Calculated properties

crystal	symmetry	functional	result
Tl5MnCl8	Cmmm	HSE06	calculated smallest direct band-gap energy Eg,dir 0.92 eV; calculated band gap in the presence of spin-orbit coupling 0.92 eV
Ag3Al5La2	No. 115	r²SCAN	mean Bader atomic volume of lanthanum 23.8 Å^3; mean Bader atomic volume of silver 24.9 Å^3; mean Bader atomic volume of aluminum 18.7 Å^3
KMo3Te3	No. 176	r2SCAN+rVV10	unsigned quadrupole coupling constant (QCC) of Mo 3.66 MHz; highest pure quadrupole resonance frequency of molybdenum 1.06 MHz; Te-site Vzz -18.0 ×10²¹ V/m²; asymmetry parameter of the electric field gradient at Te 0.77
B2La5N4O2	No. 12	r²SCAN	width of the hyperbolic region 0.00 eV; average interband ε₂ between 800 and 2500 nm 14